[Ru(C$_{6}$H$_{6}$O$_{7}$)(H$_{2}$O)$_{4}$]⁺ dissolved in water, octahedral, doublet, ligand bound by 1 alcohol O and 1 carboxyl O, protonated at carboxyl O ×2; ligand, in any protonation state: citrate by ωB97M-V/SMD//B3LYP-D4 with no outer waters → Wiberg bond order from Ru to the ligand's alcohol O 0.75, Wiberg bond order from Ru to the ligand's carboxyl O 0.42, lowest Wiberg bond order from Ru to water 0.27, highest Wiberg bond order from Ru to water 0.38